## AlSeCl (P3m1, #156)
r2SCAN+D3(BJ) results
B0: 25 GPa

## TeBr₄ (tellurium tetrabromide) (P1̄, #2)
HSE06+D3(BJ) results
calculated widest band gap in the vicinity of the Fermi level: 2.696 eV
calculated gap between the highest occupied and lowest unoccupied levels: 2.696 eV

## HgAg₂GeSe₃Te (Cm, #8), (010) surface plane, 12.6 Å film
r2SCAN results
specific surface energy: 0.28 J/m^2

## InNa₅O₄ (Pmmn, #59)
vdW-DF3-opt2 results
calculated widest band gap in the vicinity of the Fermi level: 1.811 eV
calculated gap between the highest occupied and lowest unoccupied levels: 1.811 eV

## RbMnCl₃ (rubidium manganese trichloride) (Pm3̄m, #221)
r2SCAN results
highest spin magnetic moment among all atomic sites: 4.434 μB
measured: RbMnCl3 (phase not stated): ordered moment = 3.9 μB (for Mn, 4.2 K, from (100)+(003)+(101) magnetic lines, neutron diffraction)

## Nb₂O₅ (niobium(V) oxide) (P1̄, #2), Ga_Nb defect, 1 in 8
HSE06 results
remark: doubtful: it includes the strain energy of another functional's geometry
substitutional energy: 7.98 eV

## Pd₁₂Ti₃Y (P4/mmm, #123), neutral Pd_Ti defect (site 1 of 2), 32-atom cell
r2SCAN results
average outward movement of the atoms coordinating the defect site: 0.030 Å
max. displacement of host atoms: 0.114 Å

## Ni₂YSiP (I4mm, #107), (100) surface plane, 5.8 Å film
PBEsol results
workfunction: 4.22 eV